compound	space group	case	method	remark	result
PtNi2	C2/m	-	EV93	-	density of states within about 0.2 eV of the Fermi level 1.422 states/eV per atom; spin polarisation near the Fermi level -70.43 %; largest spin moment on one atom 0.748 μB
Rh2WO6	P42/mnm	(001) slab, 9.0 Å thin film	DFT (PBEsol)	-	density of states within about 0.2 eV of the Fermi level 0.577 states/eV per atom
ScHfN2	P4/mmm	(110) slab, 11.2 Å thin film	r2SCAN+D3(BJ)+SOC	-	density of states within about 0.2 eV of the Fermi level 0.266 states/eV per atom
BaAg2	P6/mmm	(11-20) slab, 14.4 Å thin film	optB88-vdW	-	density of states within about 0.2 eV of the Fermi level 0.344 states/eV per atom
MgNi4Ga3	R-3m	(10-10) slab, 5.9 Å thin film	r2SCAN meta-GGA	-	density of states within about 0.2 eV of the Fermi level 0.573 states/eV per atom
Ru5Rh	Cm	(010) slab, 8.1 Å thin film	DFT (PBEsol)	-	density of states within about 0.2 eV of the Fermi level 1.481 states/eV per atom
Y2Cr2CSi2	C2/m	(100) slab, 4.3 Å thin film	HSE06 hybrid DFT	-	density of states within about 0.2 eV of the Fermi level 0.298 states/eV per atom; spin polarisation near the Fermi level 31.82 %; largest spin moment on one atom 3.105 μB
MgMnRhPt	-	(110)-oriented slab, thickness ~9 Å, Li replacing the outermost Mg atoms	r2SCAN meta-GGA	doubtful	density of states within about 0.2 eV of the Fermi level 0.583 states/eV per atom
CoNi3	Imm2	(100) slab, 4.9 Å thin film	r2SCAN meta-GGA	-	density of states within about 0.2 eV of the Fermi level 0.981 states/eV per atom; spin polarisation near the Fermi level -73.47 %; largest spin moment on one atom 2.174 μB
CoIn6Bi2	P-62m	(10-10) slab, 6.9 Å thin film	DFT-LDA	doubtful	density of states within about 0.2 eV of the Fermi level 0.661 states/eV per atom
Mg3Hf2	R-3m	(11-20) surface, 11.1 Å film	DFT (PBEsol)	-	density of states within about 0.2 eV of the Fermi level 0.711 states/eV per atom
Ti3AuAl2	Cmmm	(010) slab, 17.6 Å thin film	DFT (PBEsol)	-	density of states within about 0.2 eV of the Fermi level 1.169 states/eV per atom
TaRh3	R-3m	(0001) surface, 4.4 Å film	HSE06 hybrid DFT	-	density of states within about 0.2 eV of the Fermi level 0.689 states/eV per atom
HfPd8Al2	Immm	(001) slab, 18.2 Å thin film	DFT (PBEsol)	-	density of states within about 0.2 eV of the Fermi level 0.323 states/eV per atom
BaIrPdIn2	P4/nmm	(100) slab, 9.3 Å thin film	r2SCAN+SOC	-	density of states within about 0.2 eV of the Fermi level 0.558 states/eV per atom
Nb10Ge7	P-31m	(10-10) slab, 13.4 Å thin film	r2SCAN meta-GGA	-	density of states within about 0.2 eV of the Fermi level 0.624 states/eV per atom